Computed values

Calculations on V₂IrCu [P4/mmm] with PBEsol yield a lowest optical phonon frequency at Γ (imaginary shown as negative) of 121.8 cm^-1, a phonon-limited basal-plane resistivity at 300 K of 45.03 μΩ-cm, a c-axis ρe-ph at 300 K of 78.42 μΩ-cm, an e-ph coupling constant of 1.753 and an electron mean free path (EMFP) at 300 K of 1.558 nm.

With HISS, we obtain for MgHf₃O₄ [Pm3̄m] (at the lattice parameters of MgHf₃N₄) a lowest optical phonon frequency at Γ (imaginary shown as negative) of -459.6 cm^-1.

Calculations on manganese metasilicate [R3̄] ((0001) in-plane biaxial strain of +1.6%, no out-of-plane cell relaxation) with HISS yield a lowest optical phonon frequency at Γ (imaginary shown as negative) of 171.0 cm^-1.

With r2SCAN, we obtain for Au₄Si [I4̄2m] (-1.5% uniaxial strain parallel to [110]) a lowest optical phonon frequency at Γ (imaginary shown as negative) of 30.09 cm^-1.

With r2SCAN, we obtain for IrCo4 [R-3m] a lowest optical phonon frequency at Γ (imaginary shown as negative) of 74.90 cm^-1.

With PET-MAD-S 1.6 (machine-learned potential), we obtain for Nb₂W₅ [R3̄m] ((0001) in-plane biaxial strain of +1%, no out-of-plane cell relaxation) a lowest optical phonon frequency at Γ (imaginary shown as negative) of 115.3 cm^-1.

With PBEsol, we obtain for Al2O3 [C2/m] a lowest optical phonon frequency at Γ (imaginary shown as negative) of 63.76 cm^-1, an average high-frequency dielectric constant of 3.278 and an isotropically averaged refractive index n(λ → ∞) of 1.810. When Al2O3 (phase not stated) is measured, the electronic permittivity is 3.13 (square of refractive index). When Al2O3 (ruby, R-3c) is measured, the refractive index is 1.77 (ruby).

Calculations on Ta₄InGeN₂ [P6̄m2] with PBEsol yield a lowest optical phonon frequency at Γ (imaginary shown as negative) of 64.77 cm^-1, a phonon-limited basal-plane resistivity at 300 K of 24.94 μΩ-cm, a c-axis ρe-ph at 300 K of 103.0 μΩ-cm, an e-ph coupling constant of 0.690 and an electron mean free path (EMFP) at 300 K of 4.285 nm.

Calculations on Ga₇P₂As₃Sb₂ [R3m] with PET-MAD-S 1.6 (machine-learned potential) yield a lowest optical phonon frequency at Γ (imaginary shown as negative) of 32.93 cm^-1.

Calculations on TiFe₄Pd [F4̄3m] with MACE-MPA-0 (machine-learned potential) yield a lowest optical phonon frequency at Γ (imaginary shown as negative) of 132.5 cm^-1.

With r2SCAN, we obtain for Ba₂Ir₂AgRhB₄ [C222] a lowest optical phonon frequency at Γ (imaginary shown as negative) of 72.39 cm^-1.

Calculations on La2NiP2 [I4/mmm] with HSE12s yield a lowest optical phonon frequency at Γ (imaginary shown as negative) of 66.87 cm^-1.

With PBEsol, we obtain for CsAg₂RhF₆ [R3̄] (+0.8% uniaxial strain parallel to [112̄0]) a lowest optical phonon frequency at Γ (imaginary shown as negative) of 40.91 cm^-1, an average high-frequency dielectric constant of 3.296 and an isotropically averaged refractive index n(λ → ∞) of 1.815.

With SevenNet-l3i5 (machine-learned potential), we obtain for fluorite-type PtAl2 [Fm-3m] (-2.4% uniaxial strain along [111]) a lowest optical phonon frequency at Γ (imaginary shown as negative) of 193.7 cm^-1.

Calculations on Hg3SSe2 [I-4m2] with PET-OMat-S (machine-learned potential) yield a lowest optical phonon frequency at Γ (imaginary shown as negative) of 22.67 cm^-1.

Calculations on ScAu₅ [P4/mmm] with HSE06 yield a lowest optical phonon frequency at Γ (imaginary shown as negative) of 57.27 cm^-1.